DFT results

NaCa2MnCl8 (sodium calcium manganese chloride) (space group P2/m) was studied in HSE, where its max. abs. magnetic moment per Mn atom (within atomic spheres) equals 3.77 Bohr magnetons.
Within HSE, Sr2NiUO6 (strontium nickel uranium oxide) (space group P21/c) is found to have a max. abs. magnetic moment per Ni atom (within atomic spheres) of 1.71 Bohr magnetons.
NbCs2At2Br4 (space group I4/mmm) was studied in HSE, where its max. abs. magnetic moment per Nb atom (within atomic spheres) equals 0.70 Bohr magnetons.
MnNpCl5 (space group C2/c) was studied in HSE, where its max. abs. magnetic moment per Mn atom (within atomic spheres) equals 4.36 Bohr magnetons and its max. abs. magnetic moment per Np atom (within atomic spheres) equals 3.68 Bohr magnetons.